Computed values

Crystal & System & Theory & Remark & Relative energy of the transition state (zero: separated neutral dangling bond and HF gas molecule) [eV] \\
\hline
O_3≡Si• defect near the SiO$_2$/Si(001) interface (model 4) & 3.3 Å into the amorphous SiO2 from interface 1, total charge 0, reaction: Si• + HF → Si-F + H & RPBE & one path at one site in one model; the released atom ends up bonded, not free; not checked against measurements & 0.83 \\
a Ge dangling bond (backed by three O) near the interface of GeO2 on Ge(001) & 3.7 Å into the amorphous GeO2 from interface 2, total charge 0, reaction: Ge• + HF → Ge-F + H & HSE06 & one path at one site in one model; the path isn't fully converged; not checked against measurements & 1.52 \\
a Si dangling bond (backed by two N and one O) near the interface of Si2N2O on Si(001) & 3.4 Å into the amorphous Si2N2O from interface 2, total charge 0, reaction: Si• + HF → Si-F + H & LC-ωPBE & one path at one site in one model; the released atom ends up bonded, not free; an end point may not be fully relaxed; more than one step, with one saddle converged; not checked against measurements & 1.72 \\